Simulation summary

Cu4La5P4O4Cl2 (I4/mmm, tetragonal) by PBEsol, quasi-harmonic to first order → average linear thermal expansion coefficient from 300 to 1000 K calculated with PBEsol 15.6 ppm/°C, average linear thermal expansion coefficient at 300 K (PBEsol) 14.8 ppm/°C, average Grüneisen parameter at 300 K (PBEsol) 1.77, PBEsol thermal pressure coefficient at 300 K 3.87 MPa/K
Y2GeB2 (Cmmm, orthorhombic) by DFT (r2SCAN) → calculated density 5.35 g cm⁻³, decomposition energy (negative if stable) 219 meV per atom, energy of cohesion 5.51 eV per atom, DOS at EF 0.46 per eV per atom
Cs2TeS2 (Cmc2_1, orthorhombic) by r²SCAN+rVV10 → min. optical phonon freq. (Γ point) 34 cm^-1, max. Gamma-point phonon frequency (incl. LO/TO splitting) 346 cm^-1, mean polar phonon frequency 73 cm^-1
RhSb (P6_3/mmc, hexagonal) by r²SCAN+rVV10 → calculated density 9.84 g cm⁻³, decomposition energy (negative if stable) 15 meV per atom, energy of cohesion 4.83 eV per atom, DOS at EF 0.42 per eV per atom [measured: RhSb (Pnma): density 10.27 g/cm³ (X-ray)]
OsV3Ta2 (R-3m, rhombohedral) by DFT (r2SCAN) → formation enthalpy -0.37 eV per atom
CrScSe2S (P-1, triclinic) by DFT (r2SCAN) → formation enthalpy -1.40 eV per atom
Cs2Cd2SnSb (P4mm) by DFT (r2SCAN) → formation enthalpy -0.35 eV per atom
InTlSe2 (P6_3/mmc, hexagonal) by DFT (r2SCAN) → static dielectric constant 39.9
Au2NaAs2 (Cmcm, orthorhombic) by DFT (r2SCAN) → formation enthalpy -0.15 eV per atom
ZrTl (P4/mmm) by DFT (r2SCAN) → calculated band gap Eg 0.00 eV
ZrCuSiAs-type ZnLaAsO by hybrid DFT (HSE06) → total magnetic moment per atom 0.00 Bohr magnetons per atom
SrPF6Cl (P4/nmm, tetragonal), gap: G0W0, wavelength: 157, thickness: 500 by an independent-particle absorption spectrum (r²SCAN, shifted to G0W0's gap) → calculated absorption onset relative to the band gap 0.04 eV, n(157 nm) 1.55, optical anisotropy Δn (157 nm) 0.031